DFT results

orthorhombic Ti2Au3In3 (space group Amm2, no. 38); PBEsol; electronic DOS in a window of about ±0.2 eV centered on the Fermi energy: 0.656 states/eV per atom
rhombohedral LaFeO3 (lanthanum ferrite) (space group R-3c, no. 167), P = 3 GPa; PBEsol; electronic DOS in a window of about ±0.2 eV centered on the Fermi energy: 0.557 states/eV per atom; spin polarization P close to the Fermi level: -60.46 %; maximum local spin moment: 2.482 μ_B; vs measured: LaFeO3 (Pnma) at ambient pressure: ordered moment = 4.6 μB (for Fe)
Fe3Al (space group Fm-3m); PBE; electronic DOS in a window of about ±0.2 eV centered on the Fermi energy: 0.889 states/eV per atom; ⟨vF⟩: 2.529 10⁵ m/s; spin polarization P close to the Fermi level: -50.56 %; maximum local spin moment: 2.369 μ_B; vs measured: ordered moment = 1.46 μB (D03, for Fe, Fe1 site)
cubic RuW7 (space group Im-3m, no. 229); r2SCAN; electronic DOS in a window of about ±0.2 eV centered on the Fermi energy: 0.645 states/eV per atom
ZrMo3Si2Ge2 (space group Pmm2), at 12 GPa; PBEsol; electronic DOS in a window of about ±0.2 eV centered on the Fermi energy: 0.484 states/eV per atom
hexagonal FeSe (iron selenide) (space group P63/mmc, no. 194), uniaxial strain ∥ [1-100]: -0.75%; PBEsol; electronic DOS in a window of about ±0.2 eV centered on the Fermi energy: 1.047 states/eV per atom; ⟨vF⟩: 2.692 10⁵ m/s; spin polarization P close to the Fermi level: -36.86 %; maximum local spin moment: 1.736 μ_B; energy relative to the unstrained structure: 0.284 meV atom⁻¹; uniaxial stress σ (positive in tension): -0.835 GPa
monoclinic SnReSe4 (space group P2/m, no. 10); PBE; electronic DOS in a window of about ±0.2 eV centered on the Fermi energy: 0.563 states/eV per atom; spin polarization P close to the Fermi level: 24.38 %; maximum local spin moment: 1.128 μ_B
cubic Cr3Si (trichromium silicide) (space group Fm-3m, no. 225); PBE (remark: doubtful); electronic DOS in a window of about ±0.2 eV centered on the Fermi energy: 0.721 states/eV per atom; ⟨vF⟩: 2.542 10⁵ m/s; spin polarization P close to the Fermi level: -31.34 %; maximum local spin moment: 1.384 μ_B
NiAsSe3 (space group C2/m), +4.5% shear strain between [100] and [010]; LDA; electronic DOS in a window of about ±0.2 eV centered on the Fermi energy: 0.603 states/eV per atom
rhombohedral Ni3SnPbS2 (space group R-3m, no. 166), +2% biaxial strain parallel to (0001); LDA; electronic DOS in a window of about ±0.2 eV centered on the Fermi energy: 0.506 states/eV per atom
rhombohedral SrZrSb2 (space group R-3m, no. 166); PBEsol; electronic DOS in a window of about ±0.2 eV centered on the Fermi energy: 0.245 states/eV per atom; ⟨vF⟩: 6.015 10⁵ m/s
tetragonal Sr2HfMnO6 (space group P4/mmm, no. 123), P = 15 GPa; PBEsol (remark: not the ground state; doubtful); electronic DOS in a window of about ±0.2 eV centered on the Fermi energy: 0.099 states/eV per atom; spin polarization P close to the Fermi level: 99.54 %
ScAg3C (space group Pm-3m); LDA; electronic DOS in a window of about ±0.2 eV centered on the Fermi energy: 0.827 states/eV per atom; arithmetic mean of the Voigt and Reuss shear moduli: 39.48 GPa; polycrystalline Young's modulus (Hill): 108.3 GPa; elastic tensor component C11: 226.4 GPa; elastic tensor component C12: 98.56 GPa; elastic tensor component C44: 28.29 GPa
orthorhombic WMoNi2 (space group Pmm2, no. 25), +0.8% biaxial strain parallel to (100); LAK; electronic DOS in a window of about ±0.2 eV centered on the Fermi energy: 0.758 states/eV per atom; energy relative to the unstrained structure: 2.286 meV atom⁻¹; average in-plane stress (tensile positive): 3.297 GPa
TiN (titanium nitride); WC; electronic DOS in a window of about ±0.2 eV centered on the Fermi energy: 0.405 states/eV per atom; ⟨vF⟩: 7.300 10⁵ m/s
tetragonal ScFeBC (space group P4mm, no. 99); PBEsol; electronic DOS in a window of about ±0.2 eV centered on the Fermi energy: 0.605 states/eV per atom; spin polarization P close to the Fermi level: -49.98 %; maximum local spin moment: 1.478 μ_B